Computed values

Compound; System; Method; Remark; Average cant angle of the tails, measured from the surface normal [°]
clean monoclinic HfO2(-111); ordered monolayer of the sulfonic acid C4H10O3S (R-SO3H → RSO3* + H*, R = butyl, H* on a surface anion), packing density 4.58 molecules/nm², 2 per supercell; rev-vdW-DF2; "this kind of calculation missed its lab check; such tilts were far too large"; 19